Simulation summary

Crystal; Symmetry; Case; Functional; Remark; Result
Si3As3N (0001); P6_3/m, #176; film thickness 9.6 Å; PET-MAD-S 1.6 (machine-learned potential); -; E_surf 0.12 J m-2
Ba2HfZrO6; P4/mmm; neutral F interstitial, 30-atom cell; DFT-r2SCAN; -; "net spin magnetic moment per cell 1 μB; maximum local spin moment 0.625 μB"
Si2GeC; P-4m2; -; DFT-PBE; -; "length of lattice vector a 3.459 Å; cell parameter along the c axis 5.117 Å"
PdCo2 (110); I4/mmm, #139; film thickness 3.7 Å; DFT-PBEsol; -; electron work function 4.89 eV
PbNaLi2; Fm-3m, #225; -; revTPSS; doubtful; density of states N(E) averaged over approximately EF ± 0.4 eV 0.399 states/eV per atom
MoGe2; Pnma; (001) surface, 8.5 Å film; MACE-MPA-0 (machine-learned potential); -; E_surf 1.96 J m-2
Ti2BiNaO6; C2/m, #12; F atom occupying an O lattice site (3-fold site), 1 in every 18 substituted; DFT-PBE; -; "length of lattice vector a 10.99 Å; lattice parameter b 5.433 Å; cell parameter along the c axis 5.772 Å; average of the 2 shortest interatomic distances from the doping site 2.096 Å; ΔV_atom/V_atom 2.854 %"
hexagonal diamond (C); -; (0001) facet, 6.2 Å thick hydrogen-passivated film; HSE06@PBE; -; IP 4.13 eV
FeB-type TiSi (100); -; film thickness 9.8 Å; DFT-PBEsol; -; density of states N(E) averaged over approximately EF ± 0.2 eV 0.586 states/eV per atom
AlCoRuTa; P4mm, #99; -; DFT-PBE; -; density of states N(E) averaged over approximately EF ± 0.4 eV 0.605 states/eV per atom
Al3CoRu2; Cmmm, #65; neutral vacant Ru site, 24-atom simulation cell, with respect to the elemental phases; DFT (LDA); doubtful: it includes the strain energy of another functional's geometry; defect formation enthalpy ΔHf 1.65 eV
zincblende CdO (110); -; film thickness 9.1 Å; DFT-PBEsol; -; IP 5.72 eV